MACE-MPA-0 (machine-learned potential) gives orthorhombic NaLiSe (Cmme, No. 67) a V/N of 26.4 Å³ per atom. HSE06 hybrid DFT predicts that orthorhombic Ba2ZnO3 (Immm, No. 71) (+1% uniaxial strain parallel to [100]) has a calculated E_gap of 2.15 eV. r2SCAN meta-GGA predicts that Zn3HgSe4 (Fmm2) (Amm2 order) has a heat of formation of -0.69 eV atom⁻¹. evGW@r2SCAN predicts that orthorhombic osmium tetrachloride (Cmmm, No. 65) (biaxially strained by +1% in the (001) plane) has a calculated E_gap of 3.04 eV.